Simulation summary

According to BLYP, ordered Hf0.5Zr0.25Ti0.25Si [Pm, #6] ([100] axis strained uniaxially by -4.5%) has a N(E) within ~0.2 eV of E_F of 0.253 states/eV per atom.

According to SevenNet-l3i5 (machine-learned potential), FeCo2Se4 [C2/m, #12] has a formation energy per atom of -0.29 eV/atom.

At the DFT-PBEsol level, Lu3ScGe4 [Cm, #8] ((010) biaxial strain, ε = +2%) shows a N(E) within ~0.2 eV of E_F of 0.443 states/eV per atom, a strain energy E_s of 9.406 meV/atom and an average in-plane stress (tensile positive) of 3.614 GPa.

According to DFT-PBEsol, FeSi-type PtAl ([001] axis strained uniaxially by -2.4%) has a mean atomic volume of 14.4 Å3/atom.

According to PET-MAD-S 1.6 (machine-learned potential), ordered Hf2Te2.5S0.5 [C2/m, #12] has a G_Hill of 34.61 GPa, a VRH-averaged elastic modulus E of 84.86 GPa, a Hill-averaged Poisson ratio of 0.226, a longitudinal sound velocity v_l (polycrystalline) of 3.343 km s⁻¹, an isotropic aggregate V_S of 1.989 km s⁻¹ and a θ_D from the mean sound velocity of 220.5 K.

At the PET-MAD-S 1.6+D3(BJ) (machine-learned potential) level, Zr2SnSSe5 [Cm, #8] shows a mean atomic volume of 25.3 Å3/atom.

At the DFT (r2SCAN) level, MnFe3Pd3Ni [Pmm2, #25] (+2.4% biaxial strain parallel to (001), zero out-of-plane strain) shows a net spin moment of 1.89 μ_B/atom.

According to HSE12s, Ti3Ni4 [I4/mmm, #139] has a calculated energy gap of 0.00 eV.

At the hybrid DFT (HSE06) level, ordered Rb0.5Li0.5HBrCl [C2, #5] (C2 ordering, 67% unlike pairs) shows a lattice constant a of 10.54 Å, a unit-cell parameter b of 8.297 Å, a lattice constant c of 5.911 Å, a theoretical density of 2.500 g cm⁻³ and an average nearest-neighbor distance of 1.932 Å.

At the hybrid DFT (HSE06) level, RbAuSe [Cmcm] (+2% biaxial strain in the (001) plane, other dimensions held) shows a calculated min. direct gap of 2.940 eV.

At the DFT-PBEsol level, GdWO4 [Cmmm] shows a net spin moment of 1.19 μ_B/atom.

At the DFT (r2SCAN) level, V2CTe [P6_3/mmc, #194] shows a theoretical density of 7.241 g cm⁻³, an average nearest-neighbor distance of 2.273 Å, a lattice constant a of 3.267 Å, a lattice constant c of 11.99 Å and a ⟨d_NN⟩ (Te site, 6-fold coordination) of 2.818 Å.

At the r²SCAN+rVV10 level, SiCl3 [R-3] (-1.6% biaxial strain in the (0001) plane) shows a harmonic average of the effective mass of holes over crystal directions of 2.656 m_0.

According to PET-OMat-S (machine-learned potential), Sc3Ag3MnSe8 [R-3m, #166] (remark: without LO-TO splitting) has a highest Γ-point phonon frequency of 260 cm^-1.

At the MACE-MPA-0 (machine-learned potential) level, Ti5Ni6Al [Immm] (remark: without LO-TO splitting) shows a highest Γ-point phonon frequency of 267 cm^-1.

At the hybrid DFT (HSE06) level, Ca2ZrPdO6 [Fm-3m, #225] (in the Ba2ZrPdO6 lattice) shows a calculated energy gap of 2.93 eV.